Computed values

We ran DFT (PBEsol) on tetragonal intermetallic TiTa2Mn (space group #123) and found that its lowest zone-center optical phonon frequency (negative if imaginary) is 101.8 cm⁻¹.
We ran DFT (PBEsol) on hexagonal FrInTe2 (francium indium telluride) (space group #194) (lattice fixed to that of FrLuTe2) and found that its lowest zone-center optical phonon frequency (negative if imaginary) is 24.25 cm⁻¹.
When orthorhombic Ba2ScAlO5 (barium scandium aluminum oxide) (space group #74) is calculated with DFT (PBEsol), the lowest zone-center optical phonon frequency (negative if imaginary) is 85.47 cm⁻¹, the mean electronic dielectric constant ε∞ is 4.166 and the directionally averaged long-wavelength refractive index is 2.041.
We ran DFT (r2SCAN) on monoclinic Ac4N2Se3 (space group #12) (lattice fixed to that of Ac4N2S3) and found that its lowest zone-center optical phonon frequency (negative if imaginary) is 52.89 cm⁻¹.
When trigonal HfSnS2Se2 (space group #164) is calculated with PET-MAD-S 1.6+D3(BJ) (machine-learned potential), the lowest zone-center optical phonon frequency (negative if imaginary) is 28.20 cm⁻¹.
When chalcopyrite AgInTe2 is calculated with hybrid DFT (HSE06), the lowest zone-center optical phonon frequency (negative if imaginary) is 32.25 cm⁻¹.
We ran DFT (r2SCAN) on rhombohedral ordered Si0.125Ge0.875 (space group #146) (remark: metallic, and in good metals electrons carry most of the heat; the lattice part leaves out scattering by electrons, so may be too high) and found that its lowest zone-center optical phonon frequency (negative if imaginary) is 92.82 cm⁻¹, its average lattice thermal conductivity at room temperature is 12.88 W/m-K, its phonon thermal conductivity along the c-axis at room temperature is 12.91 W/m-K and its directionally averaged lattice thermal conductivity at room temperature without isotope scattering is 13.71 W/m-K.
When ScZnGaSi (space group Pmmm) is calculated with DFT (PBEsol), the lowest zone-center optical phonon frequency (negative if imaginary) is 125.8 cm⁻¹, the λep is 0.509 and the average distance an electron travels between collisions at room temperature is 7.882 nm.
We ran rev-vdW-DF2 on LiCdAs (space group R-3m) and found that its lowest zone-center optical phonon frequency (negative if imaginary) is 32.05 cm⁻¹.
We ran DFT (r2SCAN) on CdHg4Zn3S8 (space group R3m) and found that its lowest zone-center optical phonon frequency (negative if imaginary) is 15.85 cm⁻¹, its average lattice thermal conductivity at room temperature is 0.939 W/m-K, its κL perpendicular to c at room temperature is 1.109 W/m-K, its phonon thermal conductivity along the c-axis at room temperature is 0.597 W/m-K and its directionally averaged lattice thermal conductivity at room temperature without isotope scattering is 0.948 W/m-K.
We ran N12 on L10 NbIr ((110) in-plane biaxial strain of +1.6%) and found that its lowest zone-center optical phonon frequency (negative if imaginary) is 141.3 cm⁻¹.
We ran DFT (r2SCAN) on orthorhombic intermetallic HfTi2Mo (space group #71) and found that its lowest zone-center optical phonon frequency (negative if imaginary) is 104.8 cm⁻¹.